Simulation summary

## a regular Ga-O bond near the interface of amorphous SiO2 on β-Ga2O3(-201), 0.0 Å into the β-Ga2O3 from interface 1, total charge 0, reaction: Ga-O + H2 → Ga-H + H-O
DFT (r2SCAN) results
remark: one path at one site in one model; the bonds that change differ from those named; not checked against measurements
E_a,fwd: 0.05 eV
E_TS − E_FS: 0.98 eV
ΔE_rxn: -0.93 eV

## RhSi [Pnma], 0.2 at.% excess Si
r²SCAN + transition-state theory with r²SCAN vibrations results
remark: this method missed its lab check on diffusion in compounds; a lower path may exist
local Arrhenius slope at 300 °C, as an activation energy, of the net-transport (not tracer) diffusivity of Rh in the a direction: 3.03 eV
log10 D_Rh (cm²/s) at 100 °C, ∥ a, net transport, not tracer: -44.7
log10 D_Rh (cm²/s) at 300 °C, ∥ a, net transport, not tracer: -30.8
log10 D_Rh (cm²/s) at 400 °C, ∥ a, net transport, not tracer: -26.7
frequency factor D_0 for net Rh transport along a (not the tracer value): 7e-05 cm²/s
a-axis diffusion activation volume of Rh for net transport, not tracer diffusion: 1.15 atomic volumes

## dissociation of adsorbed RuH(PF3)4 into adsorbed RuH(PF3)3 and adsorbed PF3 on the Ru/Si-terminated (110) surface of CsCl-type RuSi
rev-vdW-DF2 results
remark: this method puts whole depositions too far uphill
ΔE_r (each adsorbed species calculated separately): -2.30 eV

## Si2N2O [Cmc21], Sb on Si's site, in its lowest form at each charge
DFT (r2SCAN) results
remark: not checked against measurements
minimum principal component of the elastic dipole tensor, charge state -1, Fermi level at the valence band maximum (positive for expansion): 2.8 eV
intermediate principal value of the elastic dipole tensor (positive = expansive) for charge state -1, Fermi level at the VBM: 14.5 eV
maximum eigenvalue of the elastic dipole tensor P_ij for q = -1 and E_F = E_VBM (positive = expansive): 27.4 eV